| compound | space group | system | theory | remark | result |
|---|---|---|---|---|---|
| Ru(0001) slab with H adatoms in threefold fcc sites at full monolayer coverage | - | O atom (bonded to O, and to Ru of the surface) of intact adsorbed O2, 0.99 nm⁻² coverage | RPBE ΔSCF on r2SCAN+rVV10 geometries | at best metastable, as a reacted form is lower; a bond of the surface opens | O 1s BE (vs. E$_F$, one-point calibration to experiment) 530.47 eV |
| Mo(111) slab with a NH$_3$ adsorbate layer | - | periodic surface cell of 1.2 square nanometres | rev-vdW-DF2 | at best metastable in rev-vdW-DF2 | mean adsorption energy per adsorbate at 10.0 per nm² (negative values mean binding) -0.55 eV |
| O vacancy near the interface of an amorphous HfO$_2$ layer on a MoS$_2$ monolayer | - | in a-HfO$_2$, 6.1 Å from interface 1, site bonded to 3 Hf, E$_F$ at the monolayer MoS$_2$ VBM, referenced to molecular O$_2$ | r2SCAN+rVV10 | one site in one model; includes a wider rearrangement of the stack; not converged with the cell's size; a lower structure may be missing; not checked against measurements | E$_f$ (q = +2) 1.29 eV |
| gas-phase reaction CrCl2 → CrCl + Cl | - | - | ωB97M(2)//PBE0-D3(BJ) | - | bond dissociation enthalpy at 298 K 380.6 kJ mol⁻¹ |
| the gas-phase dissociative ionization e⁻ + FeOBr2 → FeBr2 + O⁺ + 2 e⁻ | - | - | r2SCAN-D4//ωB97X-D3(BJ) | not checked against measurements; the double hybrid and the other functionals disagree | 0 K thermochemical threshold energy 17.04 eV |
| CaAg | Cmcm | axes a < c < b | PBEsol + Boltzmann transport with electron-phonon scattering | the same calculation in r2SCAN missed its lab check on Hall coefficients for a constant mean free path | ordinary R$_H$ at 295 K (H ∥ a, low-field limit, negative if electron-like) -0.774 ×10⁻¹⁰ m³/C; ordinary low-field Hall coefficient R$_H$ for B ∥ b at 295 K (negative for electrons) -0.181 ×10⁻¹⁰ m³/C; low-field ordinary R$_H$ (295 K, H ∥ c) -1.19 ×10⁻¹⁰ m³/C; direction-averaged ordinary low-field Hall coefficient R$_H$ at 295 K (negative for electrons) -0.715 ×10⁻¹⁰ m³/C; phonon-limited Hall mobility at 295 K from direction-averaged transport coefficients 7.0 cm²/(V s) |
| antipolar o-ZrO$_2$ (010) film (Pbca, freestanding, 6 cation layers thick) | - | Miller indices referred to a 10.1 × 5.3 × 5.1 Å cell, NH substituted for O, 2 per 51 Å² surface cell on each side | r2SCAN+rVV10 | not checked against measurements; sensitive to the arrangement of H; the k-mesh can miss a band edge | electron affinity measured from the bulk E$_C$ to the mean of the two surface vacuum levels 3.09 eV |
| two-atom system of uncharged V and Kr in free space | - | lowest state found, referenced to the free atoms | scalar-relativistic ωB97M-V | not checked against measurements | V(r = 0.25 Å) 8776.5 eV; V(r = 0.3 Å) 5756.1 eV; V(r = 0.35 Å) 3993.5 eV; V(r = 0.4 Å) 2726.6 eV; V(r = 0.45 Å) 1917.6 eV; V(r = 0.5 Å) 1394.9 eV |
| the gas-phase ion-pair formation e⁻ + NbCl2 → NbCl⁺ + Cl⁻ + e⁻ | - | - | r2SCAN-D4//ωB97X-D3(BJ) | not checked against measurements | 0 K thermochemical threshold energy 8.73 eV |
| gas-phase ion-pair formation e⁻ + Se(vinyl)2 → Se(vinyl)⁻ + C2H3⁺ + e⁻ | - | - | r2SCAN-D4//ωB97X-D3(BJ) | not checked against measurements | 0 K thermochemical threshold energy 9.57 eV |
| amorphous SiO2 with 4.1 OH per nm² | - | reaction [C4H9O3P]H* + HfCp(NMe2)3 → [C4H9O3P]Hf(C5H5)(NMe2)2* + HNMe2 (HfCp(NMe2)3 = (cyclopentadienyl)tris(dimethylamido)hafnium) at a full inhibitor layer of butylphosphonic acid (bound by BuPO3H2 + OH* → PC4H10O3* + H2O; 3.4 per nm²), less one molecule per cell,, 1.45 nm² cell, gas at 10 Pa | transition-state theory on rev-vdW-DF2//r2SCAN+rVV10 | not checked against measurements; an upper limit; one patch of a glass that a learned potential made; the slab has a lower form; with estimated vibrations | log10 of the site-normalized net reaction rate in s⁻¹ at 150 °C, with competing channels neglected 4.1; log10 of the site-normalized net reaction rate in s⁻¹ at 250 °C, with competing channels neglected 4.1; log10 of the site-normalized net reaction rate in s⁻¹ at 350 °C, with competing channels neglected 4.0 |
| fluorinated α-Al2O3(0001), with 15.3 F per nm² | - | reaction Al* + 3 F* + 3 Hacac(g) → Al vacancy + Al(acac)3(g) + 3 HF(g) at a top Al atom (originally bonded to 3 O and 3 F), 1.37 nm² cell | r2SCAN+rVV10 | this method missed its lab check on which materials etch | overall ΔE per removed atom 3.64 eV |